DFT results

ThCr2Si2-type ScCo2Si2 by r2SCAN+DMFT at 600 K with a fixed double counting, paramagnetic → band gap of the paramagnetic state from DMFT 0.0 eV, m*/m_DFT from DMFT 1.16, Sommerfeld constant per formula unit calculated within DMFT 5.8 mJ/(mol K²), largest single-axis instantaneous local moment from dynamical mean-field theory 1.31 μ_B, largest long-lived local moment along one axis in paramagnetic DMFT 0.04 μ_B
B2 CoGa(2 2 1) surface by r²SCAN → specific surface energy 1.84 J/m²